Computed values

When Tl2WOCl5 in I4mm, tetragonal is calculated with r2SCAN+U+rVV10, the E_f is -1.3 eV per atom.